compound  system  functional  remark  result
gaseous W(NtBu)  name: (tert-butylimido)tungsten  binary-encounter-Bethe (BEB) theory on G0W0 levels//ωB97X-D3(BJ)  not checked against measurements  peak total electron-impact ionization cross section 21.2 Å²; electron energy at the peak of the ionization cross section 66 eV
gaseous SiH3(NEt2)  name: (diethylamino)silane  binary-encounter-Bethe (BEB) theory on Hartree-Fock orbitals with an ωB97M-V threshold  this method missed its lab check  peak total electron-impact ionization cross section 16.9 Å²
gaseous Ni(OAc)2  name: bis(acetato)nickel  binary-encounter-Bethe (BEB) theory on G0W0 levels//ωB97X-D3(BJ)  not checked against measurements; a ground state's spin is unsure  peak total electron-impact ionization cross section 18.2 Å²; electron energy at the peak of the ionization cross section 98 eV
gaseous InMe(iPr)  name: isopropyl(methyl)indium  binary-encounter-Bethe (BEB) theory on Hartree-Fock orbitals with an ωB97M-V threshold  this method missed its lab check  peak total electron-impact ionization cross section 15.9 Å²
gaseous Ir(hfac)(CO)2  name: dicarbonyl(hexafluoroacetylacetonato)iridium  binary-encounter-Bethe (BEB) theory on G0W0 levels//ωB97X-D3(BJ)  not checked against measurements  peak total electron-impact ionization cross section 29.7 Å²; electron energy at the peak of the ionization cross section 98 eV
gaseous GeF2Cl2  name: dichlorodifluorogermane  binary-encounter-Bethe (BEB) theory on G0W0 levels//ωB97X-D3(BJ)  this method missed its lab check  peak total electron-impact ionization cross section 10.8 Å²
gaseous SnMe3(NC4H8)  name: trimethyl(pyrrolidino)tin  binary-encounter-Bethe (BEB) theory on G0W0 levels//ωB97X-D3(BJ)  this method missed its lab check  peak total electron-impact ionization cross section 28.0 Å²
gaseous Pt(OH)(acac)  name: (acetylacetonato)(hydroxo)platinum  binary-encounter-Bethe (BEB) theory on Hartree-Fock orbitals with an ωB97M-V threshold  not checked against measurements  peak total electron-impact ionization cross section 21.1 Å²; electron energy at the peak of the ionization cross section 85 eV
gaseous SbO2Br  name: bromodioxoantimony  binary-encounter-Bethe (BEB) theory on G0W0 levels//ωB97X-D3(BJ)  this method missed its lab check  peak total electron-impact ionization cross section 10.8 Å²
gaseous Cd(OH)2  name: dihydroxocadmium  binary-encounter-Bethe (BEB) theory on Hartree-Fock orbitals with an ωB97M-V threshold  this method missed its lab check  peak total electron-impact ionization cross section 7.99 Å²
gaseous N2F2  name: difluorodiazene  binary-encounter-Bethe (BEB) theory on G0W0 levels//ωB97X-D3(BJ)  this method missed its lab check  peak total electron-impact ionization cross section 5.40 Å²
gaseous BMe2I  name: iododimethylborane  binary-encounter-Bethe (BEB) theory on G0W0 levels//ωB97X-D3(BJ)  this method missed its lab check  peak total electron-impact ionization cross section 13.9 Å²